Within HSE06@PBE, MoSeTe in P-3m1 is found to have a calculated energy band gap of 0.79 eV. Within MACE-MPA-0 (machine-learned potential), hexagonal tantalum disilicide is found to have an energy per atom referenced to the P6222 structure of 0.00 meV/atom. Within PBE0, BaPbSn2O6 in P4/mmm (-0.5% uniaxial strain along [001]) is found to have a calculated lowest direct band-gap energy E_dir of 4.261 eV. Al3PAs2 in Cmc21 (+1.5% uniaxial strain along [010]) was studied in DFT (PBEsol), where its calculated energy band gap equals 1.57 eV. Within DFT (PBEsol), Sr2MgGe2O7 in P-421m is found to have an average volume per atom of 14.7 Å3/atom. In3PAsSb in P3m1 was studied in WC, where its calculated energy band gap equals 0.00 eV. Within PET-OMat-S (machine-learned potential), a sheet of MoSTe (-1% biaxial strain in its plane) (remark: without LO-TO splitting) is found to have a top zone-centre optical mode of 422 cm⁻¹. Zn2VO4 in Imma was studied in PBE+U, where its magnetic moment equals 0.00 Bohr magnetons per atom.